## ZrTa2Si2 (P4/mbm)
r2SCAN results
electronic DOS in a window of about ±0.2 eV centered on the Fermi energy: 0.208 states/eV per atom

## ordered CaMg0.5Hg0.5As2 (I-4m2)
LDA results
electronic DOS in a window of about ±0.2 eV centered on the Fermi energy: 0.189 states/eV per atom